[Ru(C3H4N2)(OH)(H2O)4]²⁺(aq), octahedral, doublet, ligand bound by 1 ring N, protonated at ring N; ligand, in any protonation state: pyrazole by B3LYP-D4/C-PCM with no outer waters -> harmonic frequency of the highest-energy normal mode 3804 cm-1
aqueous [Ga(C3H4N2)(H2O)5]³⁺, octahedral, singlet, ligand bound by 1 ring N, protonated at ring N; ligand, in any protonation state: imidazole by B3LYP-D4/C-PCM with no outer waters -> harmonic frequency of the highest-energy normal mode 3789 cm-1
[NbO(O2)2(OH)]²⁻ in aqueous solution, roughly pentagonal pyramidal, singlet, ligand bound by 4 O; ligand, in any protonation state: peroxide by B3LYP-D4/C-PCM with no outer waters -> harmonic frequency of the highest-energy normal mode 3803 cm-1
Ni(C2H8N2)(OH)(H2O)3⁺ (aq), octahedral, triplet, ligand bound by 2 amine N; ligand, in any protonation state: ethylenediamine by B3LYP-D4/C-PCM with no outer waters -> harmonic frequency of the highest-energy normal mode 3828 cm-1
neutral complex [ReO2F3(H2O)] in water, singlet state, distorted octahedral geometry by B3LYP-D4/C-PCM with no outer waters -> harmonic frequency of the highest-energy normal mode 3802 cm-1
aqueous [Hg(C2H3O2)(H2O)3]⁺, roughly trigonal bipyramidal, singlet, ligand bound by 2 carboxyl O; ligand, in any protonation state: acetate by B3LYP-D4/C-PCM with no outer waters -> harmonic frequency of the highest-energy normal mode 3817 cm-1
neutral complex [MoCl(OH)3(H2O)2] in water, distorted octahedral, triplet by B3LYP-D4/C-PCM with no outer waters -> harmonic frequency of the highest-energy normal mode 3824 cm-1
neutral complex [VOF3(H2O)2] in water, singlet state, distorted octahedral geometry by B3LYP-D4/C-PCM with no outer waters -> harmonic frequency of the highest-energy normal mode 3838 cm-1
Co(H3SiO4)(H2O)5⁺ (aq), octahedral, quartet, ligand bound by 1 O, protonated at O ×3; ligand, in any protonation state: silicate by B3LYP-D4/C-PCM with no outer waters -> harmonic frequency of the highest-energy normal mode 3830 cm-1
aqueous [Ru(NH3)(H2O)5]⁴⁺, octahedral, triplet by B3LYP-D4/C-PCM with no outer waters -> harmonic frequency of the highest-energy normal mode 3734 cm-1
aqueous [Cu(OH)(H2O)5]²⁺, octahedral, triplet by B3LYP-D4/C-PCM with no outer waters (remark: a ligand is largely a radical, so the oxidation state is only formal) -> harmonic frequency of the highest-energy normal mode 3838 cm-1
[Cr(NH3)6]3+ cation in aqueous media, S = 3/2 state in an octahedral environment by B3LYP-D4/C-PCM with no outer waters -> harmonic frequency of the highest-energy normal mode 3543 cm-1
neutral complex [Ti(CH3O3S)(OH)3(H2O)2] in water, distorted octahedral, singlet, ligand bound by 1 sulfuryl O; ligand, in any protonation state: methanesulfonate by B3LYP-D4/C-PCM with no outer waters -> harmonic frequency of the highest-energy normal mode 3822 cm-1
aqueous [WOCl2(OH)(H2O)2], distorted octahedral, doublet by B3LYP-D4/C-PCM with no outer waters -> harmonic frequency of the highest-energy normal mode 3820 cm-1
[AuCl4]⁻(aq), singlet square-planar complex by B3LYP-D4/C-PCM with no outer waters -> harmonic frequency of the highest-energy normal mode 330 cm-1
aqueous [Zn(NH2OH)(OH)(H2O)4]⁺, octahedral, singlet, ligand bound by 1 amine N, protonated at O on N; ligand, in any protonation state: hydroxylamine by B3LYP-D4/C-PCM with no outer waters -> harmonic frequency of the highest-energy normal mode 3829 cm-1